Lu2AlSi2 (Immm); PET-OMat-S (machine-learned potential) (remark: without LO-TO splitting); maximum zone-center phonon frequency (no LO-TO splitting) 395 1/cm
HfRhNiCu (Pmmm), +1.6% biaxial strain in the (001) plane; PET-OMat-S (machine-learned potential) (remark: without LO-TO splitting); maximum zone-center phonon frequency (no LO-TO splitting) 228 1/cm
NiCu2Zn (Fm-3m); HSE06 (remark: without LO-TO splitting); maximum zone-center phonon frequency (no LO-TO splitting) 236 1/cm
VTiSiC3 (P3m1); MACE-MPA-0 (machine-learned potential) (remark: without LO-TO splitting); maximum zone-center phonon frequency (no LO-TO splitting) 663 1/cm
SrNiRuGe2 (I-4m2), -3% biaxial strain in the (001) plane; r²SCAN (remark: without LO-TO splitting); maximum zone-center phonon frequency (no LO-TO splitting) 303 1/cm
Sr2CuO3 (Immm), +2.4% biaxial strain in the (001) plane; SevenNet-0 (machine-learned potential) (remark: without LO-TO splitting); maximum zone-center phonon frequency (no LO-TO splitting) 480 1/cm
molybdenum monoarsenide (P-6m2), at the lattice parameters of MoP; PET-OMAD-S (machine-learned potential) (remark: without LO-TO splitting); maximum zone-center phonon frequency (no LO-TO splitting) 375 1/cm
HfZr2C3 (P3m1), (0001)-plane biaxial strain: +1.6%, cell clamped out of plane; SevenNet-l3i5 (machine-learned potential) (remark: without LO-TO splitting); maximum zone-center phonon frequency (no LO-TO splitting) 561 1/cm
Pb3Si11 (I-4m2); PET-OMat-S (machine-learned potential) (remark: without LO-TO splitting); maximum zone-center phonon frequency (no LO-TO splitting) 458 1/cm
Pd5Zn (P-62m); PET-MAD-S 1.6 (machine-learned potential) (remark: without LO-TO splitting); maximum zone-center phonon frequency (no LO-TO splitting) 219 1/cm
In4NP2Bi (P3m1); r²SCAN (remark: without LO-TO splitting); maximum zone-center phonon frequency (no LO-TO splitting) 518 1/cm
sulvanite-type copper vanadium telluride; r²SCAN (remark: without LO-TO splitting); maximum zone-center phonon frequency (no LO-TO splitting) 291 1/cm
LaYCu2O4 (P-3m1); SevenNet-0 (machine-learned potential) (remark: without LO-TO splitting); maximum zone-center phonon frequency (no LO-TO splitting) 754 1/cm
LaSc2NC2 (P-3m1); HSE06 (remark: without LO-TO splitting); maximum zone-center phonon frequency (no LO-TO splitting) 533 1/cm
Ta2AuZn (P4/mmm); HSEsol (remark: without LO-TO splitting); maximum zone-center phonon frequency (no LO-TO splitting) 237 1/cm
BaMg2SeS2 (Immm), +1.5% [001] uniaxial strain; r²SCAN (remark: without LO-TO splitting); maximum zone-center phonon frequency (no LO-TO splitting) 295 1/cm